P$_{O}$ (5-fold site) in lithium orthotantalate (P2/c) (on 1 of 16 sublattice sites) was studied in SevenNet-l3i5 (machine-learned potential), where its substitutional energy equals 6.48 eV.